Computed values

Calculations on the Ca2BaBr6 (11-20) surface (P-31m, No. 162) (thickness t = 11.0 Å) with HSEsol yield an ionisation energy of 7.82 eV.
With HSE06, we obtain for the InZnAsSe (11-20) surface (R3m, No. 160) (thickness t = 4.2 Å) an ionisation energy of 5.90 eV.
Calculations on the ordered InP0.5As0.5 (100) surface (Pca21, No. 29) (thickness t = 3.6 Å) with HSEsol yield an ionisation energy of 5.87 eV.
Calculations on the HgTl2Se2 (010) surface (Pbam, No. 55) (thickness t = 11.4 Å) with r2SCAN+rVV10 yield an ionisation energy of 5.33 eV.
Calculations on the Au2TlRbI4 (010) surface (I222, No. 23) (thickness t = 12.8 Å) with r²SCAN yield an ionisation energy of 6.07 eV.
With HISS, we obtain for an atomically thin sheet of NbS2F2 (P-1, No. 2) (number of layers: 2) an ionisation energy of 6.54 eV.
With SOGGA, we obtain for the chalcopyrite ZnGeN2 (110) surface (thickness t = 4.8 Å) an ionisation energy of 5.68 eV.
Calculations on the Al2CO (110) surface (I-42d, No. 122) (thickness t = 4.7 Å) with GGA-PBEsol yield an ionisation energy of 4.86 eV.
With r²SCAN, we obtain for the RhRb3H6 (110) surface (Fm-3m, No. 225) (thickness t = 12.2 Å) an ionisation energy of 3.65 eV.
With HISS, we obtain for the (110) surface of RuNbO4 (I41md) (4.8 Å film) an ionisation energy of 8.62 eV.
With HSE06, we obtain for the (010) surface of ScNb2O6 (P21/c) (9.5 Å film) an ionisation energy of 5.02 eV.
Calculations on the (10-10) surface of Cs3ClBr2 (P-3m1) (17.4 Å film) with HISS yield an ionisation energy of 5.87 eV.
With HSE06+D3(BJ), we obtain for an atomically thin sheet of PtS2 (P63mc, No. 186) (layer count 1) an ionisation energy of 7.04 eV.
Calculations on the Cd2MgO3 (010) surface (Cc, No. 9) (thickness t = 5.2 Å) with r²SCAN yield an ionisation energy of 5.74 eV.
Calculations on the Al4CO4 (110) surface (Cmc21, No. 36) (thickness t = 9.6 Å) with optB88-vdW yield an ionisation energy of 4.32 eV.
Calculations on an atomically thin sheet of GaHgTeI (P3m1, No. 156) (number of layers: 3) with optB88-vdW (remark: doubtful) yield an ionisation energy of 4.60 eV.
With MS0, we obtain for the AlGa4InSb6 (010) surface (Cm, No. 8) (thickness t = 19.6 Å) an ionisation energy of 4.67 eV.
With r²SCAN, we obtain for the BiKS2 (10-10) surface (P-3m1, No. 164) (thickness t = 14.0 Å) an ionisation energy of 5.23 eV.
With r2SCAN+D3(BJ)-ATM, we obtain for the Cu2MgSe2 (11-20) surface (R-3m, No. 166) (thickness t = 15.7 Å) an ionisation energy of 4.97 eV.
Calculations on the neutral tellurium vacancy (V_Te) (site 2 of 4) in a sheet of Sb6SeTe8 (calculated in a cell of 30 atoms) with LDA yield an ionisation energy of 5.08 eV.
With BEEF-vdW, we obtain for the AuLaSrGe (110) surface (F-43m, No. 216) (thickness t = 5.3 Å) an ionisation energy of 3.15 eV.
Calculations on the (110) surface of NaSnF2Cl (P21/m) (10.0 Å film) with vdW-DF3-opt2 yield an ionisation energy of 6.17 eV.
With HLE16, we obtain for the MgSrBaAs2 (100) surface (Cmc21, No. 36) (thickness t = 4.5 Å) an ionisation energy of 3.02 eV.
With r2SCAN+rVV10, we obtain for the CrNa2O4 (100) surface (I-42m, No. 121) (thickness t = 5.5 Å) an ionisation energy of 6.62 eV.